tetragonal Ca7AgW8O32(001) (space group P-4), on: anion by r2SCAN+U+rVV10 -> energy of adsorption E_ad of H bound to an anion -1.86 eV
Li2Sr4(O2)5 (space group P21/c) by DFT-HSE06 -> computed minimum direct band gap 5.23 eV, computed band gap including spin-orbit coupling 5.19 eV
BiAl2Te4 (space group P-4n2) by r2SCAN+rVV10 -> cell volume per atom 35 Å³/atom
monoclinic NaSr3GaAs2Te2 (space group P2_1/c), neutral Vac_Te, Te-rich conditions by r2SCAN+rVV10 -> defect formation enthalpy ΔH_f 4.5 eV
triclinic Zn2Sn3Ta2O13 (space group P-1) by DFT-r2SCAN -> clamped-ion permittivity ε_∞ computed with the r2SCAN functional 4.41
tetragonal NaY2OF5 (space group I-4m2) by DFT-HSE06 -> computed minimum direct band gap 7.72 eV
Ba3MgSi2O8 (space group P-3m1) by PBE0 -> computed bandgap 7.3 eV
rhombohedral Si5O(PO4)6(01-12) (space group R-3) by r2SCAN+rVV10 -> surface energy per unit area 1.6 J/m²
cubic HfNi2Cd3 (space group Fd-3m) by DFT-r2SCAN -> shear modulus of elasticity 34 GPa, Young's modulus E 91 GPa
SiAs2O7 (space group P21), neutral O vacancy by DFT-r2SCAN -> change in total cell magnetization due to one vacancy 0.00 Bohr magnetons
tetragonal SnGe2Si (space group I-42d) by DFT-HSE06 -> computed minimum direct band gap 1.03 eV, computed band gap including spin-orbit coupling 0.85 eV
orthorhombic Sr8O7 (space group Cmme) by r2SCAN+rVV10 -> E_surf for the lowest-energy termination of the most easily formed face 0.31 J/m², work function ϕ of the energetically favoured termination of the easiest-to-form crystal face 2.01 eV
monoclinic Eu4ZrN4 (space group C2/m) by DFT-r2SCAN -> cell volume per atom 17 Å³/atom
BaSr4Si2Se4 (space group P21/m) by DFT-r2SCAN -> net spin moment 0.0 μ_B/atom
monoclinic Na6Mg(SO4)4 (space group C2) by r2SCAN+rVV10 -> mass density 2.79 g/cm^3, energy relative to competing phases 31 meV per atom, E_coh 4.47 eV per atom [expt.: Na6Mg(SO4)4 (vanthoffite, P21/c): density = 2.694 g/cm³]
trigonal GeSi3O7 (space group P3_2) by DFT-HSE06 -> computed minimum direct band gap 2.64 eV, computed band gap including spin-orbit coupling 2.63 eV, mass density 3.02 g/cm^3, energy relative to competing phases 67 meV per atom